At the DFT-r2SCAN level, CaPt3P [P4mm] shows a density of 12.48 g/cm^3, a formation energy with respect to competing phases of -53 meV/atom, an energy of cohesion of 5.47 eV atom⁻¹ and a DOS at E_F of 0.50 per eV per atom. According to r2SCAN+rVV10, GaAlF6 [C2/m] has a theoretical VBM–CBM gap of 7.3 eV. At the DFT-r2SCAN level, rhombohedral Na2TlAgF6 [R3] shows an ε_∞ (r2SCAN) of 2.33. According to r2SCAN, averaged at 300 K, Tl2PbMo2O8 [R-3m] has an avg. m_h* of 2.23 m_e. At the r2SCAN+rVV10 level, cesium silver bismuth chloride double perovskite [Fm-3m] shows a low-frequency dielectric constant of 10. At the DFT-PBEsol level, RuC [F-43m] shows an αK_T (PBEsol, 300 K) of 1.72 MPa/K and an abs(mean α_L) (PBEsol, 300 K) of 2.1 ppm/K. According to vdW-DF3-opt2, rhombohedral Ag2IrCl6 [R-3] has a net spin moment of 0.0 Bohr magnetons per atom. According to r2SCAN+rVV10, tetragonal RaAgO2 [P4/mmm] has a net spin moment of 0.0 Bohr magnetons per atom. At the DFT-r2SCAN level, trigonal ScZr2Co3 [P-3m1] shows a ΔE_f of -0.3 eV atom⁻¹. At the DFT-r2SCAN level, hexagonal Ca4Mg [P63/mmc] shows a V/N of 39 Å³/atom. At the r2SCAN+rVV10 level, orthorhombic LiZrNSe [Pmmn] shows a V/N of 17 Å³/atom. According to the learned potential PET-MAD, at its own relaxed structure and not DFT's, Cd2InNbF6 [R3] has an equilibrium volume predicted by a machine-learned interatomic potential of 17.93 Å³/atom, a MLFF-predicted E_form after MLFF relaxation of -2.336 eV atom⁻¹ and an energy relative to competing phases from a machine-learning potential at its own optimized geometries of 59 meV/atom. According to r2SCAN+rVV10, averaged at 300 K, tetragonal In4SnTeI4 [I4] has an avg. m_h* of 0.30 m_e. According to DFT-r2SCAN, orthorhombic MgPtSi [Pnma] has a ⟨ε_2^inter⟩ (λ = 800–2500 nm) of 27.0, a mean absorption cross section per unit volume of a small sphere in water at wavelengths from 700 to 1350 nm of 4.9 μm² per μm³ and a mean absorption cross section per unit volume of a small sphere in water at wavelengths from 400 to 700 nm of 21.7 μm² per μm³. At the r2SCAN+rVV10 level, tetragonal Na4Li2PbO5 [I4mm] shows a maximum Brillouin figure of merit n⁷p²/(ρv) of 41.3 10⁻⁹ m² s/kg, a pressure derivative of the average refractive index (dn/dP) of -2.11 10⁻³ per GPa, a maximum stress-optic coefficient of 9.3 per TPa and a maximum acousto-optic figure of merit M_2 for longitudinal waves of 1.91 10⁻¹⁵ s³/kg. According to r2SCAN+U, monoclinic La2CoFeO6 [C2/m] has a density of 6.84 g/cm^3. According to DFT-r2SCAN, tetragonal PdCuAl4 [P4/mmm] has a density of 4.68 g/cm^3, a formation energy with respect to competing phases of 16 meV/atom, an energy of cohesion of 4.15 eV atom⁻¹ and a DOS at E_F of 0.32 per eV per atom. At the DFT-r2SCAN level, tetragonal Ti2CN [I41/amd] shows a V/N of 10 Å³/atom. At the DFT-PBEsol level, orthorhombic PdCuZn [Cmmm] shows an electrical resistivity of a square nanowire 8 nm wide at room temperature of 11.2 μΩ·cm. According to r2SCAN+rVV10, PbBrCl [P4/nmm] has a frequency of the softest optical mode at the Brillouin-zone center of 27 cm⁻¹, a highest zone-centre vibrational frequency including the LO shift of 198 cm⁻¹ and a minimum eigenvalue of the static dielectric tensor of 30.29. According to DFT-PBEsol, hexagonal Pt3CdIn2 [P6/mmm] has an electrical resistivity of a square nanowire 8 nm wide at room temperature of 10.7 μΩ·cm. According to r2SCAN+rVV10, SiSe2 [I-42d] has an effective hole mass m_h* along the direction of largest mass of 1.15 m_e, an energy separation to the next band at the valence band maximum of 0.67 eV, a minimum interband spacing to the next-higher band over near-edge electron states of 0.00 eV and a smallest energy separation to the next band among states near the valence band maximum of 0.32 eV. According to DFT-r2SCAN, orthorhombic Ga12P10Se2S [Imm2] has a V/N of 21 Å³/atom. At the DFT-r2SCAN level, BaPbCl4 [Pmc21] shows a V/N of 28 Å³/atom.